First-principles data

formula	space group	system	functional	A_iso(¹³C) [MHz]	dipolar part of the ¹³C hyperfine interaction, (A∥ − A_iso)/2 [MHz]	Voronoi atomic spin population ρ [electrons]
4H-SiC	P63mc	interstitial B, 4H polytype, charge +2, spin 1/2, about C3v symmetry, nucleus: C with 1 B at 1.67 Å and 4 Si at 1.94 to 2.02 Å, 1.67 Å from the atom with the most spin, mean of 3 alike	DD-PBE0 on HSE06 geometries	2.69	4.50	0.047